Calculated properties

formula  symmetry  case  functional  result
tetragonal Ge₃Si(1 1 0) surface  I4̄2d  11.9 Å film, hydrogen-capped  HISS  E_vac − E_VBM 4.9 eV
LaAg4In8  C2/m  Pt substituting for Ag (site 2 of 2), 12.5% Pt  GGA-PBEsol  density of states within about 0.4 eV of the Fermi energy 0.362 states/eV per atom
monoclinic BaAgBiS₃(0 0 1) surface  P2₁/m  8.8 Å film  HSE  E_vac − E_VBM 5.9 eV
monoclinic CaPb₂SnTe₄  P2/m  V_Te⁰ (next to 1 Ca, 3 Pb and 2 Sn), 32-atom cell  DD-PBE0  calculated widest band gap in the vicinity of the Fermi level 0.783 eV; calculated energy gap between occupied and unoccupied states 0.783 eV